Simulation summary

PET-MAD-S 1.6 (machine-learned potential) predicts that Au<sub>2</sub>In<sub>3</sub>Sb [P-4m2] has an enthalpy of formation of -0.21 eV per atom.
vdW-DF-cx gives AlTe [Fm-3m] a bulk modulus B of 55 GPa.